1. Mn3Fe5 (space group Cmmm): DFT (r2SCAN) absorption cross section per particle volume (C_abs/V) for a small sphere immersed in water, 400 to 700 nm 14 μm²/μm³, absorption cross section per particle volume (C_abs/V) for a small sphere immersed in water, 700 to 1350 nm 4.3 μm²/μm³
2. SrAgZn3 (space group Cmcm): DFT (r2SCAN) absorption cross section per particle volume (C_abs/V) for a small sphere immersed in water, 400 to 700 nm 24 μm²/μm³, absorption cross section per particle volume (C_abs/V) for a small sphere immersed in water, 700 to 1350 nm 3.1 μm²/μm³
3. V6AlSb (space group Pm-3): DFT (r2SCAN) absorption cross section per particle volume (C_abs/V) for a small sphere immersed in water, 400 to 700 nm 11 μm²/μm³, absorption cross section per particle volume (C_abs/V) for a small sphere immersed in water, 700 to 1350 nm 3.9 μm²/μm³
4. TiRuP (space group Pnma): DFT (r2SCAN) absorption cross section per particle volume (C_abs/V) for a small sphere immersed in water, 400 to 700 nm 11 μm²/μm³, absorption cross section per particle volume (C_abs/V) for a small sphere immersed in water, 700 to 1350 nm 3.2 μm²/μm³